Computed values

[transition-state theory on optB88-vdW//r2SCAN+rVV10] clean TiN(100), reaction Ru(EtCp)(NC4H4) → C11H12NRu* + H* (by C-H scission, on the surface's metal atoms; Ru(EtCp)(NC4H4) = (ethylcyclopentadienyl)(pyrrolyl)ruthenium) at a full inhibitor layer of acetic acid (bound by AcOH → C2H3O2* + ½ H2; 5.6 per nm²), 1.78 nm² cell, gas at 10 Pa (remark: not checked against measurements; from a constrained structure, not a true saddle; its electronic state is in doubt; with estimated vibrations): k_B T² d ln k/dT for the reaction from the adsorbed state at 250 °C = 4.27 eV, log10(k/s⁻¹) from the adsorbed state at 250 °C = -28.0, decadic logarithm of the reaction probability per incident molecule at 250 °C = -40.0
[transition-state theory on rev-vdW-DF2//r2SCAN+rVV10] bare Cu(111) slab, reaction Hf(NMe2)4 → Hf(NMe2)3* + NMe2* (Hf(NMe2)4 = tetrakis(dimethylamido)hafnium) at a full inhibitor layer of octylphosphonic acid (bound by OctPO3H2 → PC8H18O3* + ½ H2; 5.4 per nm²), 1.48 nm² cell, gas at 10 Pa (remark: not checked against measurements; a surface atom is drawn up, over an unknown barrier; from a constrained structure, not a true saddle; its electronic state is in doubt; the inhibitors move aside, over an unknown barrier; with estimated vibrations): k_B T² d ln k/dT for the reaction from the adsorbed state at 250 °C = 4.40 eV, log10(k/s⁻¹) from the adsorbed state at 250 °C = -32.5, decadic logarithm of the reaction probability per incident molecule at 250 °C = -48.1
[transition-state theory on ωB97M-V//r2SCAN+rVV10] α-cristobalite SiO2(101) with 4.9 Cl per nm², reaction Mo(PhEt)2 → Mo(PhEt)* + PhEt (Mo(PhEt)2 = bis(ethylbenzene)molybdenum), 1.63 nm² cell, gas at 10 Pa (remark: r2SCAN+rVV10 missed its lab check on sticking probabilities; a higher saddle may lie on the way; a lower path may exist; an upper limit): k_B T² d ln k/dT for the reaction from the adsorbed state at 250 °C = 2.55 eV, log10(k/s⁻¹) from the adsorbed state at 250 °C = -11.1, decadic logarithm of the reaction probability per incident molecule at 250 °C = -22.9
[transition-state theory on rev-vdW-DF2//r2SCAN+rVV10] Si-OH/Ge-H-terminated Si₀.₅Ge₀.₅(100), every dimer having OH on its Si and H on its Ge, on alternate sides of the row, reaction Ge-H* + Ru(tmm)(CO)3 → Ge-Ru(CO)3(tmm·H)* (Ru(tmm)(CO)3 = tricarbonyl(trimethylenemethane)ruthenium) at a full inhibitor layer of (dimethylamino)trimethylsilane (bound by SiMe3(NMe2) + H* → SiC3H9* + C2H7N; 3.3 per nm²), 1.22 nm² cell, gas at 10 Pa (remark: not checked against measurements; a structure isn't fully relaxed; from a constrained structure, not a true saddle; one random arrangement of the alloy; with estimated vibrations): k_B T² d ln k/dT for the reaction from the adsorbed state at 250 °C = 4.69 eV, log10(k/s⁻¹) from the adsorbed state at 250 °C = -32.4, decadic logarithm of the reaction probability per incident molecule at 250 °C = -47.1
[transition-state theory on rev-vdW-DF2//r2SCAN+rVV10] amorphous WO₃, OH coverage 4.1 nm⁻² (native WOx model), reaction C2H5O* + H2O → EtOH + OH* at a full inhibitor layer of ethanol (bound by EtOH + OH* → C2H5O* + H2O; 3.4 per nm²), 1.46 nm² cell, gas at 10 Pa (remark: r2SCAN+rVV10 missed its lab check on layers' densities and losses; a lower path may exist; one patch of a glass that a learned potential made): k_B T² d ln k/dT for the reaction from the adsorbed state at 250 °C = 1.33 eV, log10(k/s⁻¹) from the adsorbed state at 250 °C = 2.3, log10 of the backward rate constant (s⁻¹) at 250 °C = 10.7, decadic logarithm of the reaction probability per incident molecule at 250 °C = -10.4
[transition-state theory on r2SCAN+rVV10] bare Ru(0001) slab, reaction Ru(EtCp)2 → C14H17Ru* + H* (by C-H scission; Ru(EtCp)2 = bis(ethylcyclopentadienyl)ruthenium) at a full inhibitor layer of pinacolborane (bound by HBpin → BC6H12O2* + ½ H2; 2.5 per nm²), less one molecule per cell,, 1.57 nm² cell, gas at 10 Pa (remark: not checked against measurements; an unconfirmed saddle; with estimated vibrations): k_B T² d ln k/dT for the reaction from the adsorbed state at 250 °C = 0.09 eV, log10(ν / s⁻¹) of the reaction out of the adsorbed state at 250 °C = 13.1, log10(k/s⁻¹) from the adsorbed state at 250 °C = 12.2, decadic logarithm of the reaction probability per incident molecule at 250 °C = 0.0
[transition-state theory on r2SCAN+rVV10] bare W(110), reaction Y(MeCp)3 → C18H20Y* + H* (by C-H scission; Y(MeCp)3 = tris(methylcyclopentadienyl)yttrium) at a full inhibitor layer of (dimethylamino)trimethylsilane (bound by SiMe3(NMe2) → SiC5H14N* + ½ H2; 2.0 per nm²), less one molecule per cell,, 1.48 nm² cell, gas at 10 Pa (remark: not checked against measurements; with estimated vibrations): k_B T² d ln k/dT for the reaction from the adsorbed state at 250 °C = 1.12 eV, log10(ν / s⁻¹) of the reaction out of the adsorbed state at 250 °C = 13.1, log10(k/s⁻¹) from the adsorbed state at 250 °C = 2.3, log10 of the backward rate constant (s⁻¹) at 250 °C = 1.8, decadic logarithm of the reaction probability per incident molecule at 250 °C = 0.0
[transition-state theory on HSE06-D3(BJ)//r2SCAN+rVV10] native oxide of Co metal (wurtzite CoO(0001) model, 5.7 bridging OH groups per nm²), reaction O-H* + SiMe2(NMe2)2 → O-SiMe2(NMe2)* + HNMe2 (SiMe2(NMe2)2 = bis(dimethylamino)dimethylsilane), 1.40 nm² cell, gas at 10 Pa (remark: r2SCAN+rVV10 missed its lab check on sticking probabilities; a lower path may exist; includes a rearrangement of the surface; with estimated vibrations): k_B T² d ln k/dT for the reaction from the adsorbed state at 250 °C = 1.27 eV, log10(k/s⁻¹) from the adsorbed state at 250 °C = 2.7
[transition-state theory on HSE06-D3(BJ)//r2SCAN+rVV10] amorphous HfO2 with 6.7 OH per nm², carrying the product of Ru(dmbd)(CO)3 → Ru(dmbd)(CO)2* + CO, reaction Ru(dmbd)(CO)2* + H2 → Ru(dmbd)(CO)2(H2) (which leaves the surface), 1.19 nm² cell, gas at 10 Pa (remark: not checked against measurements; one patch of a glass that a learned potential made; the precursor's own reaction is doubtful): k_B T² d ln k/dT for the reaction from the adsorbed state at 250 °C = 0.67 eV, log10(k/s⁻¹) from the adsorbed state at 250 °C = 6.4, log10 of the backward rate constant (s⁻¹) at 250 °C = 8.0, E_a for desorption of the gaseous product (Arrhenius, 250 °C) = 0.86 eV, log10(k_des/s⁻¹) of the gaseous product at 250 °C = 9.6, decadic logarithm of the reaction probability per incident molecule at 250 °C = -6.9
[transition-state theory on rev-vdW-DF2//r2SCAN+rVV10] bare Mo(110) slab, reaction [C4H9S]* + InCp → C5H5* + [C4H9S]In (InCp = (cyclopentadienyl)indium) at a full inhibitor layer of butanethiol (bound by BuSH → C4H9S* + ½ H2; 5.9 per nm²), 1.54 nm² cell, gas at 10 Pa (remark: not checked against measurements; a higher saddle may lie on the way; an unconfirmed saddle; with estimated vibrations): k_B T² d ln k/dT for the reaction from the adsorbed state at 250 °C = 2.29 eV, log10(k/s⁻¹) from the adsorbed state at 250 °C = -10.3, decadic logarithm of the reaction probability per incident molecule at 250 °C = -25.1
[transition-state theory on r2SCAN+rVV10] Si(100)-(2×1), with one NH2 and one H on each dimer, and every NH2 on the same side of the row, reaction Mo(CO)6 → Mo(CO)5* + CO, 1.18 nm² cell, gas at 10 Pa (remark: this method missed its lab check on sticking probabilities): k_B T² d ln k/dT for the reaction from the adsorbed state at 250 °C = 1.34 eV, log10(ν / s⁻¹) of the reaction out of the adsorbed state at 250 °C = 13.0, log10(k/s⁻¹) from the adsorbed state at 250 °C = 0.1, log10 of the backward rate constant (s⁻¹) at 250 °C = 5.3, decadic logarithm of the reaction probability per incident molecule at 250 °C = -13.3
[transition-state theory on optB88-vdW//r2SCAN+rVV10] amorphous Si₃N₄ surface with 4.3 NH₂ nm⁻² and 4.3 NH nm⁻², reaction N-H* + HfCl4 → N-HfCl3* + HCl at a full inhibitor layer of phenol (bound by phenol → C6H5O* + H*; 1.7 per nm²), less one molecule per cell,, 1.16 nm² cell, gas at 10 Pa (remark: not checked against measurements; its edge-sharing tetrahedra may be unusually reactive; one patch of a glass that a learned potential made; the slab has a lower form; with estimated vibrations): k_B T² d ln k/dT for the reaction from the adsorbed state at 250 °C = 0.35 eV, log10(k/s⁻¹) from the adsorbed state at 250 °C = 9.8, decadic logarithm of the reaction probability per incident molecule at 250 °C = 0.0
[transition-state theory on optB88-vdW//r2SCAN+rVV10] hydroxylated monoclinic ZrO2(-111), with 4.5 bridging OH per nm², carrying the product of Ru(dmbd)(CO)3 → Ru(dmbd)(CO)2* + CO, reaction Ru(dmbd)(CO)2* + H2 → Ru(dmbd)(CO)2(H2) (which leaves the surface), 1.33 nm² cell, gas at 10 Pa (remark: not checked against measurements): k_B T² d ln k/dT for the reaction from the adsorbed state at 250 °C = 0.71 eV, log10(k/s⁻¹) from the adsorbed state at 250 °C = 6.9, log10 of the backward rate constant (s⁻¹) at 250 °C = 10.4, E_a for desorption of the gaseous product (Arrhenius, 250 °C) = 0.60 eV, log10(k_des/s⁻¹) of the gaseous product at 250 °C = 11.9, decadic logarithm of the reaction probability per incident molecule at 250 °C = -6.2
[transition-state theory on HSE06-D3(BJ)//r2SCAN+rVV10] a-Al₂O₃ with a surface OH coverage of 7.2 per nm², reaction [C8H18O3P]* + Mo(CO)6 → [C8H18O3P]Mo(CO)5* + CO at a full inhibitor layer of octylphosphonic acid (bound by OctPO3H2 → OctPO3H2*; 4.5 per nm²), less one molecule per cell,, 1.11 nm² cell, gas at 10 Pa (remark: not checked against measurements; one patch of a glass that a learned potential made; the reference layer relaxed to a lower form; the slab has a lower form; with estimated vibrations): k_B T² d ln k/dT for the reaction from the adsorbed state at 250 °C = 1.90 eV, log10(k/s⁻¹) from the adsorbed state at 250 °C = -6.1, log10 of the backward rate constant (s⁻¹) at 250 °C = 11.2, decadic logarithm of the reaction probability per incident molecule at 250 °C = -17.6
[transition-state theory on rev-vdW-DF2//r2SCAN+rVV10] amorphous TiO2 with 4.1 OH per nm², reaction Ru(cymene)(chd) → Ru(cymene)* + chd (Ru(cymene)(chd) = (1,3-cyclohexadiene)(p-cymene)ruthenium), 1.46 nm² cell, gas at 10 Pa (remark: this method missed its lab check on sticking probabilities; a higher saddle may lie on the way; a lower path may exist; a spin crossing wasn't calculated; one patch of a glass that a learned potential made; the saddle covers only part of the step): k_B T² d ln k/dT for the reaction from the adsorbed state at 250 °C = 1.94 eV, log10(k/s⁻¹) from the adsorbed state at 250 °C = -4.9, log10 of the backward rate constant (s⁻¹) at 250 °C = 8.0, decadic logarithm of the reaction probability per incident molecule at 250 °C = -13.9
[transition-state theory on r2SCAN+rVV10] hydroxylated (0001) surface of hexagonal La₂O₃ with 10.0 OH groups per nm², reaction O-H* + Ru(EtCp)2 → O-Ru(EtCp)* + EtCpH (Ru(EtCp)2 = bis(ethylcyclopentadienyl)ruthenium), 1.20 nm² cell, gas at 10 Pa (remark: this method missed its lab check on sticking probabilities; the slab has a lower form; the surface has many forms, and lower ones may exist): k_B T² d ln k/dT for the reaction from the adsorbed state at 250 °C = 2.17 eV, log10(ν / s⁻¹) of the reaction out of the adsorbed state at 250 °C = 12.3, log10(k/s⁻¹) from the adsorbed state at 250 °C = -8.6, log10 of the backward rate constant (s⁻¹) at 250 °C = 10.2, decadic logarithm of the reaction probability per incident molecule at 250 °C = -17.8
[transition-state theory on optB88-vdW//r2SCAN+rVV10] unpassivated, adsorbate-free p(2x2) Ge(100) with asymmetric surface dimers, reaction Ge2H6 → GeH3* + GeH3*, 1.28 nm² cell, gas at 10 Pa (remark: r2SCAN+rVV10 missed its lab check on sticking probabilities; a lower path may exist; an approximate top, which may be no true saddle): k_B T² d ln k/dT for the reaction from the adsorbed state at 250 °C = 0.60 eV, log10(k/s⁻¹) from the adsorbed state at 250 °C = 6.4, log10 of the backward rate constant (s⁻¹) at 250 °C = -4.9, decadic logarithm of the reaction probability per incident molecule at 250 °C = -4.6